An In atom (bonded to 4 O and 1 H; to 5 O without the defect; 2.45 Å from the defect) at an O vacancy holding two H (charge 0; as two H on metals; the missing O was bonded to 4 In; nearest metals In at 2.1 Å, In at 2.3 Å, In at 2.3 Å, In at 2.5 Å and Zn at 3.5 Å) in amorphous InGaZnO4 of low density (5.53 g/cm³) was studied in r2SCAN (remark: such values missed their lab check, which had only other elements; a learned potential made the glass; the structure isn't a minimum in HSE06; the sign means little, as η is near 1), where its C_Q(¹¹⁵In) equals -215 MHz and its quadrupolar asymmetry parameter η_Q equals 0.92.